DFT results

formula & system & functional & remark & log10 of the Ru(0001)/SiO₂ uptake rate ratio at 150 °C & log10 of the Ru(0001)/SiO₂ uptake rate ratio at 250 °C & log10 of the Ru(0001)/SiO₂ uptake rate ratio at 350 °C \\
\hline
bare Ru(0001) surface relative to amorphous SiO₂ with 4.1 OH nm⁻² & initial uptake of bis(1-dimethylamino-2-propoxo)copper with no inhibitor, precursor partial pressure 10 Pa & transition-state theory on r2SCAN+rVV10 (no better than guessing on published processes) & this method missed its lab check on sticking probabilities; first steps on ideal surfaces, not a film's selectivity; one patch of a glass that a learned potential made; the slab has a lower form; this approach missed its lab check on selectivity; uptake on Ru(0001) may be too high & 0.0 & 0.0 & 0.0 \\